Calculated properties

## (100)-oriented Ge substrate (2×1, every dimer atom bonded to one H) relative to an amorphous SiO₂ substrate (4.1 OH/nm²), initial uptake of B2H6 with no inhibitor, precursor at 10 Pa
transition-state theory on ωB97M-V//r2SCAN+rVV10 (no better than guessing on published processes) results
remark: r2SCAN+rVV10 missed its lab check on sticking probabilities; first steps on ideal surfaces, not a film's selectivity; one patch of a glass that a learned potential made; the slab has a lower form; this approach missed its lab check on selectivity; uptake on H-terminated Ge is rough
log10 of the uptake rate on H-terminated Ge normalized to that on SiO₂ at 400 °C: -3.9
log10 of the uptake rate on H-terminated Ge normalized to that on SiO₂ at 500 °C: -3.2
log10 of the uptake rate on H-terminated Ge normalized to that on SiO₂ at 600 °C: -2.8